DFT results

Within r²SCAN, a neutral Cu vacancy in stannite Cu2HgSnSe4 (I-42m) (Cu-rich) is found to have an E$_{form}$ of 0.5 eV.